HSE06 on r2SCAN geometries gives a Ga atom (bonded to 4 O; 3.43 Å from the defect) (the lower in coupling of 2 such) at an O vacancy with one H 2.4 Å away (charge -1; as H on metal; the missing O was bonded to 4 Ga; the metals nearest to the vacant site are Ga at 1.2 Å, Ga at 1.5 Å, Ga at 3.2 Å, Ga at 3.4 Å and Ga at 3.4 Å) in amorphous Ga2O3 (remark: such values missed their lab check; a learned potential made the glass; metals trap two of the electrons) a C_Q(⁷¹Ga) of -26.7 MHz.